First-principles data

RbPb2AsBr2 (P-6m2), (11-20) surface, 6.4 Å film; HSEsol; calculated direct band gap: 1.100 eV
ordered Cd0.5Zn0.5S (11-20) (P3m1, trigonal), slab thickness = 3.9 Å; HSE06@PBE; calculated direct band gap: 3.735 eV